First-principles data

* Si dangling bond (backed by two Si and one Ge) with N in place of the Si near the interface of HfO2/SiO2 on Si0.5Ge0.5(001) strained to Si, 0.6 Å into the Si0.5Ge0.5 from interface 1, its upper (001) face against SiO2: DFT-HSE06 (remark: one site in one model; this method missed its lab check) (0/-1) charge transition level above the VBM of Si0.5Ge0.5 0.71 eV
* a Si vacancy near the interface of SiO2 on Si0.5Ge0.5(001) strained to Si, 4.9 Å into the Si0.5Ge0.5 from interface 1, at a site bonded to 2 Ge + 2 Si: DFT-r2SCAN (remark: one site in one model; one charge is only metastable; a nearby site is lower; a lower state of another sort isn't counted; a broken-symmetry spin state; the same calculation in HSE06 missed its lab check) (+1/0) charge transition level above the VBM of Si0.5Ge0.5 -0.48 eV, (0/-1) charge transition level above the VBM of Si0.5Ge0.5 -0.07 eV
* missing silicon atom near the interface of pseudomorphic Si0.5Ge0.5 on Si(001), at a depth of 3.4 Å in the Si from interface 1: TASK (remark: one site in one model; the defect moves or rebonds away from this site; the same calculation in HSE06 missed its lab check) (0/-1) charge transition level above the VBM of Si0.5Ge0.5 0.09 eV, (-1/-2) charge transition level above the VBM of Si0.5Ge0.5 0.19 eV